Simulation summary

| compound | system | theory | remark | smallest bonded Ga–N distance [Å] | largest bond length d(Ga–N) [Å] | interatomic distance of the Ga-O bond (substrate to adsorbate) [Å] |
|---|---|---|---|---|---|---|
| NH2/H-terminated GaN(10-10) (one NH2 on each top-layer Ga, one H on each top-layer N) | surface Ga atom (bonded to 3 N, and to O of the adsorbate; 1.8 Å below the adsorbate-free surface's top heavy atom) beside reacted atomic O (turned into H2NO (with NH2 from the slab, on Ga)), coverage 1.01 × 10¹⁴ cm⁻² | r2SCAN+rVV10 | other products may be lower | 1.93 | 1.94 | 1.85 |